Calculations on Rb2Au2Se3S (Amm2) with r²SCAN+rVV10 (remark: doubtful) yield a mh* (harmonic average over directions) of 3.903 m_e.
Calculations on B2Cl3I3 (Pm, No. 6) with DFT-LDA (remark: doubtful) yield a mh* (harmonic average over directions) of 1.745 m_e.
Calculations on Mg2SiGeAs4 (I-4, No. 82) with vdW-DF3-opt2 yield a mh* (harmonic average over directions) of 0.181 m_e, a maximum zone-centre vibrational frequency of the computational cell of 370.1 cm-1 and a mixing enthalpy with respect to I-42d MgSiAs2 and I-42d MgGeAs2 of -0.234 meV/atom.
With DFT-LDA, we obtain for K2PI5 (I4mm) a mh* (harmonic average over directions) of 0.851 m_e.
With DFT (PBEsol), we obtain for Ba3SSe2 (P-3m1, No. 164) a mh* (harmonic average over directions) of 0.495 m_e, a Hill shear modulus of 23.75 GPa, an E_Hill of 60.00 GPa, a stiffness matrix element C11 of 71.99 GPa and a stiffness matrix element C12 of 23.34 GPa.
With r2SCAN meta-GGA, we obtain for ZnIn4P4Se (R3m) a mh* (harmonic average over directions) of 0.213 m_e.
With SOGGA, we obtain for Sr3Sc4O9 (R3, No. 146) (remark: doubtful) a mh* (harmonic average over directions) of 3.612 m_e.
Calculations on Pb3Ta2O8 (R-3m, No. 166) with r²SCAN+rVV10 yield a mh* (harmonic average over directions) of 0.974 m_e.
Calculations on Ca2ZnSSe2 (Cmc21, No. 36) with r2SCAN meta-GGA yield a mh* (harmonic average over directions) of 0.508 m_e.
With r2SCAN meta-GGA, we obtain for In2PbCl6 (R3) a mh* (harmonic average over directions) of 2.310 m_e.
Calculations on MgCd3SSe3 (R3m, No. 160) with rev-vdW-DF2 yield a mh* (harmonic average over directions) of 0.260 m_e.
With optPBE-vdW, we obtain for MgCdZn2TeS3 (Cm, No. 8) a mh* (harmonic average over directions) of 0.310 m_e and a mixing enthalpy with respect to Cm MgCdZn2S4 and Cm MgCdZn2Te4 of 37.70 meV/atom.
Calculations on AgTlSe2O8 (C2/m, No. 12) with r2SCAN meta-GGA (remark: doubtful) yield a mh* (harmonic average over directions) of 2.793 m_e.
Calculations on Cs2NaAlBrF5 (I4mm, No. 107) with DFT (PBEsol) (remark: doubtful) yield a mh* (harmonic average over directions) of 1.030 m_e.
Calculations on ScIn2N3 (Immm, No. 71) with DFT (PBEsol) yield a mh* (harmonic average over directions) of 0.426 m_e, a Hill shear modulus of 105.2 GPa, an E_Hill of 266.2 GPa, a VRH Poisson's ratio of 0.265 and a polycrystalline P-wave velocity of 6.756 km s⁻¹.
Calculations on TeSeO4 (C2221, No. 20) with r²SCAN+D3(BJ)-ATM yield a mh* (harmonic average over directions) of 2.251 m_e.
With DFT-LDA, we obtain for Cd2Zn3SSe4 (Cm, No. 8) a mh* (harmonic average over directions) of 0.200 m_e.
With BLYP+D3(BJ), we obtain for SrCaNBr (R3m, No. 160) (remark: doubtful) a mh* (harmonic average over directions) of 2.386 m_e.
With v2-sregTM, we obtain for AuGeTaO5 (C2/c) a mh* (harmonic average over directions) of 3.617 m_e.
With rVV10, we obtain for TaGaOCl4 (C2) a mh* (harmonic average over directions) of 0.782 m_e, a Hill shear modulus of 15.27 GPa, an E_Hill of 38.32 GPa and a VRH Poisson's ratio of 0.255.
Calculations on Cd6S3Se2Te (P-4m2, No. 115) with DFT (PBEsol) (remark: doubtful) yield a mh* (harmonic average over directions) of 0.200 m_e.
With r²SCAN+D3(BJ)-ATM, we obtain for Al6PAs5 (C222, No. 21) a mh* (harmonic average over directions) of 0.285 m_e.
With HSE06 hybrid DFT, we obtain for PbSn3Te4 (Cmmm, No. 65) (remark: doubtful) a mh* (harmonic average over directions) of 0.041 m_e. As measured, Pb0.25Sn0.75Te (alloy) has a hole mass of 0.316 m_e (6.5e+20 carriers per cm³, 77 K, electric susceptibility mass, p-type, infrared reflectivity).
With r2SCAN meta-GGA, we obtain for SrLa2Te2F4 (I4/mmm, No. 139) a mh* (harmonic average over directions) of 0.471 m_e.
Calculations on ZnLuNO (Pmma) with r²SCAN+D4 yield a mh* (harmonic average over directions) of 0.689 m_e.
With PBEsol+D3, we obtain for Na3BiS4 (I-42m, No. 121) (remark: doubtful) a mh* (harmonic average over directions) of 1.997 m_e.
Calculations on CsKTl2O2 (Cm, No. 8) with DFT (PBEsol) (remark: doubtful) yield a mh* (harmonic average over directions) of 1.545 m_e.
Calculations on Ti2N2O (Cmc21) with OFR2 (remark: doubtful) yield a mh* (harmonic average over directions) of 1.999 m_e.
Calculations on Sr2CuO2I (R-3m, No. 166) with DFT (PBEsol) (remark: doubtful) yield a mh* (harmonic average over directions) of 8.104 m_e.
With AK13, we obtain for Rb2NaTlI4 (P2/m, No. 10) (remark: doubtful) a mh* (harmonic average over directions) of 1.764 m_e.
With r2SCAN meta-GGA, we obtain for AgKH2 (R3m, No. 160) a mh* (harmonic average over directions) of 0.963 m_e.
With DFT (PBEsol), we obtain for K2NaSb (F-43m, No. 216) a mh* (harmonic average over directions) of 0.300 m_e, a Hill shear modulus of 8.32 GPa, an E_Hill of 21.48 GPa, a stiffness matrix element C11 of 24.04 GPa and a stiffness matrix element C12 of 13.58 GPa.